Simulation summary

We ran LAK ΔSCF on r2SCAN geometries on an In atom (neighbours O at 2.14, 2.17, 2.25, 2.32 and 2.41 Å; H at 1.81 Å; nearest metal Zn at 3.06 Å; 1.81 Å from the defect) at an O vacancy holding two H (charge 0; as two H on metals; the missing O was bonded to 4 In; nearest metals In at 2.1 Å, In at 2.2 Å, In at 2.2 Å, In at 2.3 Å and Zn at 3.5 Å) in amorphous InZnO_x (In/Zn = 1/1) (remark: not checked against measurements; a learned potential made the glass) and found that its In 3d binding energy relative to the average for indium in the defect-free film is -0.05 eV.